Computed values

When the second intermediate in the aqueous cleavage of the Si-Si bond of Si(OH)-Si under the dimer of a nine-atom cage cut from Si(100) and capped with H (a cluster model of silicon) by F⁻ (3 further explicit waters, etchant at 1 mol/L, associative path; at this point: with the bond broken and a new group on the center) is calculated with ωB97M-V/SMD//B3LYP-D4, the charge of the central Si in Knizia's intrinsic atomic orbital scheme is 1.15 e, the IAO atomic charge on the departing Si atom is -0.30 e and the Wiberg bond order (WBO) of the new silicon–fluorine bond is 0.62.
When the second intermediate in the aqueous cleavage of the Si-Ge bond of SiH2(OH)-Ge(SiH3)3 (a cluster model of SiGe) by water (3 further explicit waters, in pure water, associative path; at this point: with the bond broken and a new group on the center) is calculated with ωB97M-V/SMD//B3LYP-D4, the charge of the central Si in Knizia's intrinsic atomic orbital scheme is 1.38 e and the IAO atomic charge on the departing Ge atom is -0.63 e.
When IM2 (aqueous Si–Ge cleavage by OH⁻, SiH2(OH)-Ge(GeH3)3 cluster model of SiGe) (3 further explicit waters, etchant at 1 mol/L, associative path; at this point: with the bond broken and a new group on the center) is calculated with ωB97M-V/SMD//B3LYP-D4, the charge of the central Si in Knizia's intrinsic atomic orbital scheme is 1.37 e and the IAO atomic charge on the departing Ge atom is -0.43 e.
When the fourth transition state in the aqueous cleavage of the Si-O bond of SiF3-OSiF3 (a cluster model of SiO2) by HF with H3O⁺ (3 further explicit waters, etchant at 1 mol/L, its parts already together, associative path; at this point: Si-O breaks) is calculated with ωB97M-V/SMD//B3LYP-D4, the charge of the central Si in Knizia's intrinsic atomic orbital scheme is 2.10 e and the IAO atomic charge on the departing O atom is -0.91 e.